formula	system	method	remark	energy difference from the polar Pca2_1 film, E − E_film(Pca2_1) [meV per formula unit]
tetragonal (P42/nmc) ZrO2 with La on 6.25% of the cation sites and compensating vacancies on 1.56% of the O sites	clamped to the polar phase's (001) plane at -2% biaxial strain, in its own lowest orientation, one quasi-random Zr30La2O63 cell	r²SCAN+rVV10	this method missed its lab check	-5.1
tetragonal P42/nmc Hf0.5Zr0.5O2 with Sr substituting 3.12% of the cation sites and charge-compensating vacancies on 1.56% of the O sites	clamped to the polar phase's (111) plane at +3% biaxial strain, in its own lowest orientation, one quasi-random Zr16Hf15SrO63 cell	DFT (PBEsol)	the same calculation in r2SCAN+rVV10 missed its lab check; the tetragonal cell is distorted, and is tetragonal only on average	-6.3
Pca2₁ Hf0.5Zr0.5O2 with 6.25% Sn on the cation sites	clamped to the polar phase's (001) plane at -2% biaxial strain, in its own lowest orientation, one quasi-random Hf15Zr15Sn2O64 cell	r2SCAN meta-GGA	not checked against measurements	-19.3
Gd-doped m-HfO2 (P21/c), 6.25 cat% Gd, with 1.56% compensating O vacancies	clamped to the polar phase's (001) plane at 0% biaxial strain, in its own lowest orientation, one quasi-random Hf30Gd2O63 cell	DFT (PBEsol)	not checked against measurements	-37.7
Pca2₁ ZrO2 with 6.25% Ce on the cation sites	clamped to the polar phase's (001) plane at +3% biaxial strain, in its own lowest orientation, one quasi-random Zr30Ce2O64 cell	r2SCAN meta-GGA	not checked against measurements	-19.5
Ti-substituted HfO2 (monoclinic, P21/c) with a Ti cation fraction of 12.5%	clamped to the polar phase's (001) plane at 0% biaxial strain, in its own lowest orientation, one quasi-random Hf28Ti4O64 cell	DFT-LDA	not checked against measurements	-52.1
(La, Ta) co-doped monoclinic HfO2 (P21/c) with 6.25% La and 6.25% Ta on the cation sites	clamped to the polar phase's (001) plane at 0% biaxial strain, in its own lowest orientation, one quasi-random Hf28La2Ta2O64 cell	r2SCAN meta-GGA	not checked against measurements	-32.8
yttrium-doped HfO2 in the polar Pca2_1 phase, Y on 12.5% of cation sites with compensating V_O on 3.12% of O sites	clamped to the polar phase's (001) plane at -2% biaxial strain, in its own lowest orientation, one quasi-random Hf28Y4O62 cell	r²SCAN+rVV10	not checked against measurements	-25.4
antipolar orthorhombic (Pbca) ZrO2 with Gd on 12.5% of the cation sites and compensating vacancies on 3.12% of the O sites	clamped to the polar phase's (001) plane at +2% biaxial strain, in its own lowest orientation, one quasi-random Zr28Gd4O62 cell	DFT (PBEsol)	not checked against measurements; a more distorted form of the stress-free polar phase is lower	-23.5
Ce-substituted ZrO2 (monoclinic, P21/c) with a Ce cation fraction of 12.5%	clamped to the polar phase's (001) plane at -2% biaxial strain, in its own lowest orientation, one quasi-random Zr28Ce4O64 cell	r2SCAN meta-GGA	not checked against measurements; the monoclinic phase is strongly distorted	-17.5
oxygen-deficient ferroelectric o-phase Hf0.5Zr0.5O2 (Pca2_1), uncompensated, O-site vacancy fraction 1.56%	clamped to the polar phase's (111) plane at -2% biaxial strain, in its own lowest orientation, one quasi-random Hf16Zr16O63 cell	DFT (PBEsol)	not checked against measurements	-0.3
undoped tetragonal ZrO2 (P42/nmc) with charge-uncompensated vacancies on 1.56% of O sites	clamped to the polar phase's (111) plane at 0% biaxial strain, in its own lowest orientation, Zr32O63 cell	DFT (PBEsol)	the same calculation in r2SCAN+rVV10 missed its lab check	25.2
ZrO2 with the monoclinic P21/c crystal structure	clamped to the polar phase's (011) plane at 0% biaxial strain, in its own lowest orientation	HSE06 on r²SCAN+rVV10 geometries	not checked against measurements	39.9
Sn-doped tetragonal ZrO2 (P42/nmc) with 6.25% of the cation sites substituted	clamped to the polar phase's (111) plane at 0% biaxial strain, in its own lowest orientation, one quasi-random Zr30Sn2O64 cell	DFT-LDA	the same calculation in r2SCAN+rVV10 missed its lab check	11.6
Sc-substituted Pbca ZrO2 (antipolar orthorhombic), Sc/(all cations) = 12.5%, compensating O vacancy site fraction = 3.12%	clamped to the polar phase's (111) plane at 0% biaxial strain, in its own lowest orientation, one quasi-random Zr28Sc4O62 cell	r2SCAN meta-GGA	not checked against measurements; the polar phase is strongly distorted	-1.4